1. gas-phase protolysis Ta((CH3)3CN)(N(CH3)2)3 + H2O2 → Ta((CH3)3CN)(N(CH3)2)2(OOH) + HN(CH3)2: ωB97X-D3(BJ) d(Ta-N) for the reacting bond of reactant 1 2.00 Å, BO_Mayer(Ta–N) of the reacting bond in reactant 1 1.06, q_Hirshfeld(Ta) in the first reactant 0.67 e, internuclear distance of the reacting H–O bond in the second reactant 0.97 Å, Mayer bond order of the reacting H-O bond in the second reactant 0.98